Calculated properties

formula & system & theory & remark & stable charge state q for any E$_{F}$ in the a-InGaZnO$_{4}$ gap [e] \\
\hline
Ti on Al's site near the interface of amorphous Al2O3 on amorphous InGaZnO4 & 0.5 Å into the amorphous Al2O3 from interface 2, at a site bonded to 4 O & TASK & one site in one model; shallow levels aren't counted & 1 \\
Hf_Ga point defect close to the interface of amorphous HfO$_{2}$ on amorphous InGaZnO$_{4}$ & 2.2 Å into the amorphous InGaZnO4 from interface 1, at a site bonded to 5 O & TASK & one site in one model; shallow levels aren't counted & 1 \\